Relaxed structures from a DFT study of these cases:
- an N vacancy with added 2 H near the interface of Si3N4 on the polar faces of GaN
- an N vacancy near the interface of Si3N4 on the polar faces of GaN

They can include metastable forms and reference structures, such as a clean host or a free molecule. Learned potentials proposed many of the starting structures, and made any amorphous part.

A periodic cell (Ga75H23N145Si50, charge +1), relaxed in r2SCAN:
293
Lattice="11.4786 0 0 -0.4415 11.4701 0 -0.2932 -0.2245 23.9293" pbc="T T T"
H 7.244 10.296 0.038
N 10.181 1.218 0.461
N 0.051 6.612 0.547
N 9.201 4.387 0.698
N 1.706 0.422 0.846
N 7.013 1.952 0.799
N 3.862 2.697 0.846
N 0.784 3.551 0.843
N 6.146 4.967 0.772
N 2.185 8.846 0.837
N 10.558 9.623 0.787
N 4.321 11.078 0.8
N 3.076 5.765 0.862
N 8.322 7.344 0.932
N 5.283 8.067 0.902
N 7.435 10.394 1.024
Ga 8.757 2.487 1.266
Ga 9.252 10.959 1.325
Ga 0.424 1.667 1.372
Ga 5.713 3.157 1.419
Ga 10.971 4.861 1.425
Ga 4.767 6.253 1.421
Ga 1.802 7.017 1.367
Ga 10.152 7.828 1.35
Ga 0.859 10.172 1.391
Ga 6.548 0.264 1.466
Ga 3.388 0.889 1.47
Ga 2.605 4.076 1.468
Ga 7.864 5.551 1.464
Ga 3.933 9.323 1.504
Ga 7.017 8.603 1.567
N 0.374 1.739 3.345
N 8.812 2.503 3.277
N 10.985 4.83 3.343
N 10.123 7.843 3.313
N 9.237 10.934 3.302
N 6.55 0.195 3.414
N 3.489 0.946 3.416
N 5.671 3.258 3.376
N 2.587 4 3.411
N 7.891 5.547 3.384
N 4.83 6.314 3.388
N 1.709 7.086 3.353
N 3.925 9.36 3.421
N 0.831 10.12 3.365
N 7.019 8.609 3.47
Ga 1.696 0.447 3.993
Ga 10.108 1.234 3.993
Ga 7.03 1.996 3.966
Ga 3.917 2.734 4.032
Ga 0.819 3.51 4
Ga 9.228 4.268 3.985
Ga 6.119 5.031 4.022
Ga 3.04 5.806 3.986
Ga -0.035 6.6 4.019
Ga 8.37 7.333 4.02
Ga 2.136 8.857 4.023
Ga 10.547 9.642 3.977
Ga 7.474 10.424 4.01
Ga 5.246 8.08 4.061
Ga 4.359 11.154 4.061
N 7.023 1.996 5.935
N 9.231 4.285 5.937
N 10.542 9.651 5.938
N 1.7 0.462 5.967
N 10.107 1.231 5.955
N 3.915 2.752 5.984
N 0.822 3.521 5.957
N 6.13 5.043 5.965
N 3.036 5.814 5.951
N -0.052 6.59 5.967
N 8.36 7.35 5.961
N 5.242 8.1 5.995
N 2.143 8.879 5.972
N 7.471 10.419 5.962
N 4.357 11.164 6.006
Ga 6.579 0.215 6.589
Ga 3.459 0.973 6.613
Ga 0.391 1.743 6.616
Ga 8.782 2.504 6.58
Ga 5.689 3.256 6.585
Ga 2.587 4.037 6.597
Ga 10.992 4.8 6.597
Ga 7.9 5.562 6.567
Ga 4.797 6.307 6.602
Ga 1.724 7.091 6.597
Ga 10.117 7.883 6.606
Ga 7.02 8.629 6.575
Ga 3.907 9.371 6.606
Ga 0.821 10.153 6.616
Ga 9.234 10.919 6.606
N 8.777 2.519 8.531
N 5.682 3.261 8.539
N 7.894 5.583 8.508
N 1.727 7.103 8.542
N 7.011 8.638 8.521
N 3.903 9.363 8.549
N 6.567 0.21 8.554
N 3.457 0.982 8.581
N 0.399 1.751 8.591
N 2.586 4.043 8.561
N 11.003 4.811 8.554
N 4.798 6.306 8.552
N 10.122 7.917 8.559
N 0.827 10.156 8.591
N 9.234 10.929 8.568
Ga 9.216 4.319 9.136
Ga 8.349 7.37 9.13
Ga 5.25 8.097 9.142
Ga 4.34 11.145 9.132
Ga 1.699 0.455 9.244
Ga 10.097 1.251 9.189
Ga 7.014 2.003 9.162
Ga 3.911 2.782 9.18
Ga 0.841 3.536 9.241
Ga 6.142 5.043 9.156
Ga 3.025 5.825 9.207
Ga -0.04 6.621 9.155
Ga 2.145 8.869 9.225
Ga 7.466 10.407 9.17
Ga 10.555 9.692 9.285
N 8.356 7.403 11.049
N 10.079 1.282 11.129
N 7.013 1.994 11.123
N 9.203 4.365 11.065
N 6.149 5.018 11.112
N -0.044 6.664 11.082
N 5.259 8.074 11.083
N 7.453 10.414 11.137
N 4.298 11.105 11.087
N 3.907 2.784 11.158
N 0.837 3.555 11.244
N 3.018 5.832 11.158
N 2.157 8.85 11.185
N 1.712 0.444 11.252
N 10.563 9.767 11.318
Ga 6.514 0.188 11.639
Ga 3.491 0.978 11.631
Ga 8.784 2.59 11.711
Ga 5.695 3.248 11.743
Ga 10.963 4.896 11.663
Ga 7.881 5.652 11.729
Ga 4.81 6.285 11.721
Ga 7.011 8.616 11.708
Ga 10.099 7.925 11.755
Ga 3.939 9.295 11.752
Ga 0.356 1.745 11.85
Ga 2.605 4.085 11.916
Ga 1.687 7.075 11.855
Ga 9.145 11.039 11.857
Ga 0.929 10.113 12.006
H 3.828 1.18 13.436
H 0.248 1.53 13.391
N 6.137 0.084 13.474
N 8.893 2.972 13.578
N 10.778 5.223 13.593
N 8.071 5.817 13.649
N 5.024 6.142 13.628
N 6.982 8.348 13.609
N 10 7.851 13.657
N 4.056 8.729 13.747
N 9.029 0.07 13.845
N 5.539 3.1 13.801
N 2.971 4.297 13.787
N 1.421 7.15 13.804
N 1.53 9.842 13.933
H -0.031 4.555 14.005
H 6.517 3.214 14.09
Si 9.126 4.602 14.101
Si 8.393 7.461 14.177
Si 5.495 7.662 14.222
H 4.267 9.647 14.166
Si 5.16 1.262 14.276
Si 4.587 4.654 14.325
Si -0.221 6.855 14.293
H 0.448 2.68 14.435
Si 2.393 8.404 14.506
H 9.301 11.033 14.452
Si 6.98 11.205 14.524
Si 8.88 1.726 14.739
N 0.558 3.424 15.131
Si 2.172 3.931 15.242
Si 0.726 10.496 15.231
N 7.342 1.337 15.409
N 1.516 0.67 15.572
N 10.492 10.718 15.608
N 4.705 0.549 15.82
N 3.292 2.686 15.79
N 9.205 4.342 15.768
N 10.137 1.872 15.918
N 5.684 7.774 15.924
N 8.432 7.887 15.879
N -0.413 6.758 16.035
N 6.745 10.377 15.972
N 4.756 4.737 16.063
Si 10.632 3.487 16.17
N 2.916 8.273 16.228
Si -0.104 0.803 16.307
Si 3.021 1.11 16.269
H 9.059 5.129 16.387
N 2 5.269 16.409
Si 7.023 8.741 16.45
Si 6.453 0.536 16.681
N 0.897 9.65 16.742
Si 4.519 3.217 16.871
Si 9.75 7.54 16.914
Si 4.401 7.902 17.013
Si 3.507 5.301 17.211
Si 0.519 5.75 17.16
Si 10.849 10.144 17.217
N 5.763 2.159 17.578
N -0.367 4.192 17.619
Si 2.266 9.24 17.591
H 6.578 2.771 17.71
H 3.085 10.453 17.734
H 6.811 6.027 17.84
N 2.628 1.31 17.921
H 4.595 9.06 17.898
N -0.189 0.252 17.993
N 10.101 8.893 17.971
N 9.397 6.369 18.098
N 4.11 6.587 18.101
N 3.573 3.886 18.157
N 7.091 8.82 18.169
N 7.123 0.293 18.311
H 2.206 0.522 18.389
N 0.598 6.745 18.591
H 8.758 2.078 18.765
Si 7.924 5.954 18.801
Si 2.711 2.669 18.943
Si 7.443 10.356 18.94
Si 10.084 3.855 19.053
N 9.69 2.179 19.157
Si 5.966 1.187 19.282
N 8.35 4.378 19.33
N 2.092 8.809 19.345
Si 10.57 6.472 19.378
Si 10.396 0.65 19.457
N 9.023 10.645 19.606
Si 6.53 8.12 19.71
Si 10.121 9.258 19.69
Si 4.293 6.243 19.83
N 5.02 -0.142 19.958
N 1.347 2.989 19.971
Si 1.604 7.228 19.953
N 3.865 2.226 20.113
N 10.949 4.94 20.079
N 5.44 4.87 20.172
N 7.51 6.839 20.244
N 2.575 5.815 20.252
N 9.925 7.721 20.342
N 4.915 7.897 20.265
N 6.668 9.736 20.349
N 6.414 2.473 20.357
N 2.169 0.275 20.504
Si 7.132 4.032 20.468
Si 1.145 4.613 20.619
N -0.008 9.841 20.643
Si 1.73 10.017 20.601
Si 3.803 0.67 20.81
Si 4.9 3.341 20.762
Si 4.809 9.671 20.849
Si 1.165 1.561 21.071
H -0.367 10.663 21.149
N 11.03 0.904 21.165
Si 8.713 7.33 21.486
H 0.2 8.197 21.544
N 0.733 7.327 21.578
N 3.164 9.85 21.687
Si 7.292 10.058 21.949
N 8.386 0.253 22.185
N 7.378 4.279 22.192
N 0.796 4.794 22.325
N 8.225 8.701 22.339
N 4.53 3.607 22.416
N 9.565 5.985 22.37
N 5.552 10.1 22.437
N 4.112 0.905 22.477
Si 9.832 1.231 22.526
N 1.706 2.269 22.548
N 10.141 3.005 22.533
H 7.609 0.766 22.623
H 5.501 6.092 22.562
Si -0.141 6.203 22.659
Si 8.991 4.365 22.855
Si 5.796 4.7 22.958
Si 4.076 10.797 22.987
Si 3.451 2.372 23.058
Si 0.404 3.321 23.053
H 1.95 8.619 23.745
H 10.197 9.385 23.695
H 5.028 7.901 23.812
H 7.972 7.283 23.851

A periodic cell (Ga75H23N145Si50, charge +2, net moment 1 μB), relaxed in r2SCAN:
293
Lattice="11.4786 0 0 -0.4415 11.4701 0 -0.2932 -0.2245 23.9293" pbc="T T T"
H 7.199 10.317 0.04
N 10.191 1.228 0.474
N 0.055 6.607 0.563
N 9.209 4.392 0.698
N 1.709 0.429 0.83
N 7.02 1.958 0.792
N 3.883 2.708 0.83
N 0.797 3.552 0.844
N 6.153 4.977 0.766
N 3.077 5.773 0.848
N 2.184 8.852 0.835
N 10.559 9.628 0.787
N 4.329 11.089 0.785
N 8.324 7.349 0.924
N 5.282 8.076 0.893
N 7.432 10.4 1.019
Ga 8.758 2.493 1.274
Ga 9.25 10.962 1.326
Ga 0.432 1.67 1.381
Ga 5.723 3.167 1.418
Ga 10.976 4.856 1.435
Ga 4.767 6.262 1.414
Ga 1.809 7.024 1.378
Ga 10.15 7.837 1.358
Ga 0.859 10.182 1.387
Ga 6.552 0.276 1.473
Ga 3.392 0.9 1.455
Ga 2.618 4.082 1.462
Ga 7.868 5.558 1.464
Ga 3.933 9.334 1.495
Ga 7.016 8.607 1.563
N 0.365 1.744 3.344
N 8.803 2.51 3.277
N 10.976 4.833 3.346
N 10.112 7.848 3.314
N 9.225 10.94 3.298
N 6.539 0.203 3.414
N 3.48 0.953 3.403
N 5.665 3.266 3.37
N 2.581 4.007 3.403
N 7.883 5.554 3.379
N 4.82 6.322 3.38
N 1.699 7.091 3.352
N 3.915 9.369 3.411
N 0.82 10.128 3.359
N 7.009 8.615 3.464
Ga 1.688 0.452 3.987
Ga 10.096 1.239 3.99
Ga 7.019 2.003 3.965
Ga 3.909 2.74 4.024
Ga 0.812 3.515 3.995
Ga 9.216 4.275 3.986
Ga 6.109 5.039 4.016
Ga 3.031 5.813 3.981
Ga -0.047 6.606 4.018
Ga 8.356 7.339 4.019
Ga 2.125 8.865 4.015
Ga 10.534 9.649 3.973
Ga 7.462 10.428 4.007
Ga 5.234 8.088 4.054
Ga 4.346 11.161 4.054
N 7.001 2.001 5.929
N 0.798 3.528 5.948
N 9.206 4.292 5.934
N 3.014 5.824 5.944
N 10.517 9.657 5.932
N 1.678 0.468 5.959
N 10.083 1.236 5.95
N 3.893 2.758 5.977
N 6.108 5.051 5.957
N -0.076 6.597 5.964
N 8.334 7.356 5.96
N 5.219 8.107 5.987
N 2.12 8.885 5.963
N 7.448 10.423 5.958
N 4.333 11.168 6
Ga 6.555 0.221 6.579
Ga 3.435 0.978 6.601
Ga 0.366 1.75 6.601
Ga 8.757 2.51 6.573
Ga 5.67 3.264 6.572
Ga 2.562 4.046 6.579
Ga 10.967 4.806 6.588
Ga 7.874 5.569 6.563
Ga 4.775 6.315 6.593
Ga 1.699 7.099 6.589
Ga 10.09 7.89 6.599
Ga 6.994 8.635 6.572
Ga 3.882 9.374 6.597
Ga 0.795 10.157 6.6
Ga 9.208 10.924 6.601
N 6.533 0.214 8.544
N 8.738 2.525 8.524
N 5.655 3.269 8.526
N 2.547 4.057 8.538
N 10.963 4.816 8.546
N 7.856 5.59 8.506
N 4.766 6.313 8.544
N 1.689 7.111 8.537
N 6.971 8.645 8.52
N 3.864 9.363 8.544
N 3.42 0.985 8.574
N 0.36 1.759 8.576
N 10.08 7.924 8.554
N 0.786 10.159 8.575
N 9.195 10.935 8.567
Ga 3.877 2.799 9.135
Ga 9.176 4.323 9.126
Ga 6.105 5.05 9.149
Ga -0.083 6.626 9.138
Ga 8.307 7.377 9.124
Ga 5.213 8.1 9.139
Ga 4.31 11.144 9.109
Ga 1.649 0.457 9.216
Ga 10.059 1.261 9.174
Ga 6.978 2.003 9.152
Ga 0.806 3.545 9.219
Ga 2.992 5.833 9.189
Ga 2.101 8.88 9.211
Ga 7.426 10.412 9.167
Ga 10.515 9.696 9.271
N 8.298 7.408 11.047
N 10.032 1.296 11.114
N 6.963 1.985 11.123
N 3.863 2.804 11.097
N 9.152 4.365 11.058
N 6.098 5.023 11.113
N 2.98 5.843 11.142
N -0.102 6.67 11.066
N 5.209 8.079 11.091
N 7.399 10.417 11.143
N 4.256 11.101 11.07
N 1.65 0.442 11.228
N 0.795 3.565 11.224
N 2.093 8.863 11.185
N 10.51 9.773 11.313
Ga 3.433 0.992 11.518
Ga 6.459 0.183 11.644
Ga 10.914 4.898 11.638
Ga 8.732 2.593 11.703
Ga 5.642 3.246 11.71
Ga 7.831 5.653 11.718
Ga 4.765 6.29 11.732
Ga 10.04 7.931 11.738
Ga 6.96 8.619 11.718
Ga 3.876 9.294 11.725
Ga 0.31 1.758 11.827
Ga 1.636 7.072 11.814
Ga 9.098 11.053 11.829
Ga 2.569 4.091 11.878
Ga 0.863 10.121 12.007
H 3.711 1.307 13.209
H 0.195 1.555 13.367
N 6.047 0.087 13.506
N 8.807 2.979 13.582
N 10.71 5.223 13.571
N 8.005 5.817 13.642
N 9.932 7.854 13.646
N 6.918 8.351 13.632
N 2.953 4.286 13.749
N 4.98 6.148 13.652
N 8.975 0.102 13.804
N 5.46 3.049 13.786
N 1.356 7.118 13.752
N 3.96 8.707 13.766
H -0.091 4.558 13.978
N 1.421 9.801 14.004
Si 4.929 1.246 14.14
H 6.438 3.094 14.094
Si 9.061 4.608 14.091
H 4.151 9.65 14.125
Si -0.282 6.853 14.239
Si 8.331 7.45 14.174
Si 5.425 7.678 14.246
Si 4.564 4.638 14.317
H 0.4 2.685 14.401
H 9.198 11.02 14.395
Si 2.297 8.355 14.495
Si 6.935 11.231 14.519
Si 8.81 1.738 14.738
N 0.519 3.433 15.094
Si 2.144 3.93 15.189
Si 0.673 10.492 15.312
N 4.1 0.401 15.408
N 1.28 0.722 15.548
N 7.321 1.293 15.475
N 10.433 10.622 15.723
H 4.048 10.986 15.697
N 3.243 2.691 15.777
N 9.189 4.375 15.761
N 10.047 1.894 15.925
N 8.391 7.809 15.9
N -0.392 6.81 16.004
N 5.58 7.895 15.957
N 6.989 10.353 15.957
Si 10.603 3.494 16.142
N 4.763 4.689 16.056
Si 2.759 1.162 16.201
Si 11.205 0.773 16.326
N 2.726 8.071 16.261
H 9.041 5.167 16.371
N 2.01 5.25 16.352
Si 7.026 8.726 16.467
Si 6.786 0.347 16.847
Si 4.494 3.165 16.882
Si 9.754 7.572 16.896
N 1.007 9.795 16.939
Si 0.528 5.712 17.061
Si 4.28 8 17.067
H 5.03 11.233 17.135
Si 3.521 5.293 17.172
Si -0.607 10.189 17.335
N 5.746 2.131 17.592
H 6.558 2.762 17.58
N -0.348 4.212 17.579
Si 1.683 8.453 17.686
H 6.912 6.058 17.843
N 2.614 1.28 17.894
N 11.228 0.306 18.032
N 10.167 8.883 18.034
N 3.536 3.885 18.136
N 9.487 6.405 18.099
N 4.069 6.597 18.096
N 7.104 8.891 18.18
H 2.252 0.469 18.375
N 0.776 6.927 18.411
N 7.452 0.428 18.458
Si 8.014 5.99 18.821
H 8.81 2.166 18.935
Si 2.705 2.651 18.929
Si 7.556 10.385 19.026
Si 10.173 3.92 19.069
Si 6.08 1.225 19.239
N 9.773 2.256 19.247
Si 10.693 6.596 19.311
N 8.449 4.436 19.381
N 2.098 8.762 19.41
Si 10.42 0.694 19.532
Si 6.573 8.148 19.704
N 9.117 10.636 19.714
Si 4.354 6.257 19.806
Si 10.199 9.283 19.779
N 5.11 -0.099 19.922
N 1.348 2.99 19.971
N -0.338 5.083 19.961
N 3.873 2.267 20.102
N 5.489 4.903 20.137
N 7.586 6.893 20.236
Si 1.724 7.242 20.185
N 4.954 7.921 20.228
N 6.451 2.517 20.333
N 2.637 5.806 20.317
N 10.034 7.73 20.376
N 6.73 9.743 20.381
N 2.233 0.3 20.485
Si 7.183 4.062 20.469
Si 1.223 4.612 20.638
Si 1.796 10.055 20.608
Si 4.933 3.372 20.727
N 0.072 9.857 20.717
Si 3.879 0.707 20.775
Si 4.879 9.717 20.834
Si 1.215 1.567 21.086
N 11.088 0.901 21.214
H -0.285 10.698 21.198
Si 8.781 7.335 21.495
N 0.805 7.349 21.694
H 0.305 8.242 21.655
N 3.23 9.871 21.656
Si 7.351 10.063 21.981
N 8.425 0.264 22.193
N 7.403 4.304 22.191
N 0.81 4.79 22.321
N 8.304 8.71 22.345
N 4.563 3.631 22.385
N 9.61 5.971 22.351
N 5.598 10.115 22.439
N 4.167 0.925 22.451
N 1.752 2.288 22.547
N 10.167 3.011 22.529
H 7.644 0.776 22.625
Si 9.865 1.236 22.561
H 5.528 6.108 22.551
Si -0.122 6.188 22.704
Si 9.011 4.363 22.862
Si 3.497 2.39 23.042
Si 5.818 4.716 22.956
Si 4.121 10.821 22.979
Si 0.431 3.318 23.058
H 1.946 8.618 23.744
H 10.184 9.384 23.696
H 7.976 7.289 23.844
H 5.028 7.906 23.803

A periodic cell (Ga75H23N145Si50, charge +3), relaxed in r2SCAN:
293
Lattice="11.4786 0 0 -0.4415 11.4701 0 -0.2932 -0.2245 23.9293" pbc="T T T"
H 7.197 10.317 0.046
N 10.193 1.226 0.477
N 0.058 6.606 0.564
N 9.211 4.39 0.7
N 1.713 0.429 0.828
N 7.022 1.956 0.79
N 3.886 2.706 0.836
N 0.799 3.552 0.848
N 6.155 4.976 0.77
N 3.079 5.773 0.844
N 2.187 8.852 0.84
N 10.562 9.628 0.79
N 4.331 11.086 0.796
N 8.327 7.348 0.927
N 5.285 8.075 0.898
N 7.435 10.399 1.024
Ga 8.757 2.492 1.281
Ga 9.253 10.96 1.332
Ga 0.436 1.668 1.387
Ga 5.727 3.164 1.426
Ga 10.978 4.854 1.441
Ga 4.767 6.262 1.42
Ga 1.813 7.024 1.383
Ga 10.152 7.838 1.363
Ga 0.862 10.182 1.392
Ga 6.557 0.277 1.482
Ga 3.392 0.899 1.464
Ga 2.622 4.083 1.467
Ga 7.871 5.558 1.469
Ga 3.936 9.33 1.505
Ga 7.018 8.606 1.569
N 0.367 1.745 3.346
N 8.805 2.512 3.28
N 10.977 4.835 3.349
N 10.114 7.85 3.316
N 9.227 10.942 3.301
N 6.541 0.205 3.419
N 3.482 0.955 3.408
N 5.667 3.267 3.374
N 2.583 4.01 3.406
N 7.885 5.556 3.383
N 4.821 6.323 3.383
N 1.701 7.093 3.354
N 3.917 9.37 3.418
N 0.822 10.13 3.362
N 7.011 8.616 3.469
Ga 1.689 0.455 3.99
Ga 10.098 1.241 3.991
Ga 7.022 2.006 3.97
Ga 3.91 2.743 4.026
Ga 0.814 3.518 3.997
Ga 9.218 4.277 3.989
Ga 6.111 5.042 4.019
Ga 3.033 5.815 3.985
Ga -0.045 6.608 4.02
Ga 8.359 7.341 4.022
Ga 2.127 8.867 4.018
Ga 10.537 9.652 3.974
Ga 7.464 10.429 4.01
Ga 5.237 8.089 4.058
Ga 4.348 11.163 4.058
N 7.002 2.007 5.933
N 0.799 3.534 5.949
N 9.207 4.297 5.937
N 3.016 5.829 5.947
N 10.518 9.662 5.933
N 1.678 0.473 5.961
N 10.083 1.241 5.951
N 3.895 2.764 5.98
N 6.11 5.056 5.96
N -0.074 6.601 5.966
N 8.336 7.36 5.963
N 5.221 8.111 5.992
N 2.121 8.889 5.967
N 7.45 10.427 5.96
N 4.335 11.173 6.004
Ga 6.558 0.226 6.576
Ga 3.436 0.984 6.598
Ga 0.366 1.756 6.598
Ga 8.758 2.516 6.573
Ga 5.671 3.27 6.572
Ga 2.563 4.051 6.577
Ga 10.968 4.811 6.588
Ga 7.876 5.573 6.564
Ga 4.777 6.319 6.592
Ga 1.7 7.103 6.588
Ga 10.092 7.895 6.597
Ga 6.996 8.639 6.571
Ga 3.884 9.379 6.596
Ga 0.796 10.162 6.597
Ga 9.21 10.93 6.598
N 6.536 0.223 8.543
N 8.739 2.533 8.526
N 5.657 3.277 8.529
N 2.546 4.065 8.539
N 10.964 4.824 8.549
N 7.857 5.597 8.509
N 4.767 6.319 8.548
N 1.689 7.117 8.539
N 6.973 8.651 8.523
N 3.867 9.37 8.547
N 3.421 0.995 8.574
N 0.36 1.769 8.574
N 10.082 7.93 8.554
N 0.786 10.166 8.574
N 9.196 10.944 8.566
Ga 6.98 2.012 9.148
Ga 3.878 2.809 9.129
Ga 9.178 4.33 9.124
Ga 6.106 5.057 9.146
Ga -0.082 6.633 9.136
Ga 8.31 7.383 9.12
Ga 5.216 8.106 9.132
Ga 4.313 11.156 9.095
Ga 1.648 0.467 9.203
Ga 10.059 1.269 9.17
Ga 0.806 3.552 9.215
Ga 2.993 5.84 9.183
Ga 2.1 8.886 9.199
Ga 7.428 10.421 9.158
Ga 10.514 9.704 9.261
N 8.303 7.416 11.049
N 10.033 1.307 11.113
N 6.964 1.996 11.125
N 3.863 2.817 11.097
N 9.152 4.374 11.061
N 6.098 5.034 11.118
N 2.98 5.851 11.144
N -0.1 6.68 11.07
N 5.212 8.086 11.094
N 7.4 10.429 11.139
N 4.258 11.117 11.06
N 1.65 0.457 11.219
N 0.795 3.575 11.225
N 2.091 8.873 11.182
N 10.507 9.782 11.309
Ga 3.432 1.004 11.499
Ga 6.46 0.195 11.636
Ga 10.914 4.906 11.633
Ga 8.733 2.602 11.701
Ga 5.642 3.256 11.702
Ga 7.834 5.662 11.713
Ga 4.763 6.295 11.722
Ga 10.043 7.942 11.734
Ga 6.969 8.633 11.699
Ga 3.878 9.314 11.685
Ga 0.309 1.768 11.823
Ga 1.637 7.081 11.801
Ga 9.099 11.065 11.819
Ga 2.566 4.097 11.87
Ga 0.856 10.142 11.974
H 3.71 1.32 13.2
H 0.2 1.56 13.365
N 6.042 0.092 13.501
N 8.807 2.986 13.584
N 10.712 5.234 13.573
N 8.003 5.828 13.644
N 9.937 7.866 13.65
N 6.928 8.368 13.625
N 4.969 6.164 13.666
N 8.97 0.111 13.803
N 5.454 3.062 13.794
N 2.946 4.296 13.751
N 1.364 7.133 13.759
N 3.965 8.731 13.759
H -0.093 4.565 13.976
N 1.421 9.831 13.995
Si 4.925 1.254 14.125
H 6.434 3.107 14.098
Si 9.06 4.616 14.09
H 4.162 9.684 14.092
Si -0.281 6.86 14.239
Si 8.338 7.456 14.168
Si 5.433 7.706 14.19
Si 4.553 4.642 14.318
H 0.386 2.686 14.391
Si 2.291 8.398 14.442
H 9.191 11.025 14.39
Si 6.93 11.242 14.513
Si 8.806 1.743 14.736
N 0.509 3.43 15.091
Si 2.131 3.923 15.181
Si 0.659 10.497 15.306
N 4.1 0.412 15.401
N 7.315 1.296 15.476
N 1.272 0.72 15.555
N 10.425 10.62 15.726
H 4.049 10.995 15.674
N 3.229 2.692 15.783
N 9.184 4.38 15.76
N 10.037 1.891 15.932
N 8.389 7.811 15.904
N 5.591 7.918 15.941
N -0.393 6.811 16.006
N 6.975 10.357 15.95
Si 10.592 3.49 16.14
N 4.736 4.693 16.07
Si 2.754 1.157 16.197
Si 11.196 0.772 16.333
N 2.74 8.106 16.277
N 1.991 5.244 16.361
H 9.036 5.167 16.375
Si 7.052 8.746 16.474
Si 6.77 0.357 16.848
Si 4.496 3.143 16.878
Si 9.754 7.568 16.901
Si 4.246 7.671 16.852
N 1.001 9.774 16.928
Si 0.502 5.702 17.065
H 5.021 11.21 17.137
Si 3.471 5.219 17.203
Si 10.866 10.185 17.335
N 5.747 2.111 17.584
H 6.56 2.742 17.577
N -0.357 4.203 17.579
Si 1.646 8.442 17.714
H 6.917 6.052 17.845
N 2.623 1.252 17.895
N 11.232 0.298 18.036
N 10.163 8.879 18.035
N 9.489 6.4 18.102
N 4.059 6.57 18.094
N 3.538 3.843 18.156
N 7.071 8.899 18.181
H 2.259 0.435 18.364
N 0.775 6.92 18.411
N 7.441 0.424 18.46
Si 8.017 5.982 18.826
H 8.81 2.154 18.936
Si 2.703 2.608 18.947
Si 7.548 10.389 19.035
Si 10.171 3.908 19.072
N 9.772 2.246 19.25
Si 6.073 1.217 19.251
Si 10.692 6.588 19.322
N 8.451 4.428 19.383
N 2.113 8.757 19.405
Si 10.421 0.687 19.54
Si 6.578 8.143 19.713
N 9.112 10.629 19.713
Si 4.366 6.242 19.846
Si 10.194 9.276 19.783
N 5.109 -0.115 19.926
N 1.351 2.975 19.976
N -0.332 5.073 19.957
N 3.888 2.244 20.104
N 5.488 4.893 20.134
N 7.588 6.888 20.237
Si 1.734 7.24 20.202
N 4.948 7.916 20.2
N 6.455 2.51 20.334
N 2.65 5.805 20.31
N 10.035 7.724 20.381
N 6.73 9.734 20.39
N 2.234 0.295 20.491
Si 7.194 4.049 20.478
Si 1.22 4.596 20.643
Si 1.798 10.052 20.612
Si 4.937 3.359 20.735
N 0.075 9.85 20.706
Si 3.881 0.689 20.792
Si 4.882 9.72 20.847
Si 1.213 1.555 21.101
N 11.088 0.888 21.22
H -0.282 10.69 21.193
Si 8.785 7.327 21.504
N 0.81 7.345 21.694
H 0.308 8.237 21.655
N 3.231 9.866 21.656
Si 7.355 10.059 21.993
N 8.424 0.259 22.196
N 7.406 4.3 22.193
N 0.815 4.785 22.321
N 9.616 5.963 22.349
N 8.307 8.704 22.345
N 4.564 3.625 22.387
N 5.598 10.106 22.445
N 4.17 0.917 22.461
N 10.171 3.006 22.528
H 5.528 6.098 22.547
H 7.644 0.768 22.637
Si 9.864 1.231 22.574
N 1.756 2.284 22.552
Si -0.119 6.181 22.714
Si 9.015 4.356 22.869
Si 5.819 4.709 22.966
Si 4.124 10.816 22.996
Si 3.499 2.384 23.053
Si 0.433 3.313 23.066
H 1.952 8.619 23.749
H 10.19 9.386 23.699
H 7.976 7.286 23.848
H 5.029 7.905 23.809
